ordered MoSi0.5Ge1.5 (#8) by DFT-r2SCAN => lattice constant a 8.739 Å, lattice constant b 3.289 Å, lattice constant c 6.585 Å
TaCu2Al (P4/mmm), (110) surface, 8.1 Å film by r2SCAN+SOC => calculated band gap 0.0 eV
MnAg8 (#139) by DFT-r2SCAN => density of states within about 0.4 eV of the Fermi level 0.323 states/eV per atom, spin polarisation near the Fermi level -20.60 %, largest spin moment on one atom 4.276 μB
Nb4WMo3 (P4/mmm) by r2SCAN+rVV10 => density of states within about 0.4 eV of the Fermi level 0.678 states/eV per atom
ordered Mg0.75Zn0.25O (#44), (100) facet, thickness t = 7.0 Å by HISS => electron affinity 2.0 eV
Zr2MoGe6 (#21), (001) facet, thickness t = 6.9 Å by r2SCAN+SOC (remark: doubtful) => density of states within about 0.2 eV of the Fermi level 0.590 states/eV per atom
Mg5Se4Te (I4/m) by PET-OMAD-S (machine-learned potential) => formation energy -1.2 eV/atom
Y4SiAs2Se (#119), (100) facet, thickness t = 11.5 Å by DFT-r2SCAN => mean distance to the nearest neighbour 2.858 Å, distance between the film's outermost nuclei 8.930 Å, shortest distance between two atoms 2.794 Å
Zr2Fe8SiGe3 (Amm2) by DFT-HSE06 => net magnetic moment 1.6 μB/atom
rock-salt MgSe, Cl on the Se site (Cl(Se)), 1/27 substitution by DFT-r2SCAN => lattice constant a 5.484 Å, mean distance from the doped site to its 6 nearest neighbours 2.857 Å, change in volume per atom 0.589 %
Mn2VPO7 (#8) by PBEsol+DMFT => largest lasting moment of a d shell in the paramagnet 4.810 μB, largest instantaneous moment of a d shell 4.830 μB
In2S3, free-standing 2D crystal by DFT (LDA) => electron affinity 5.2 eV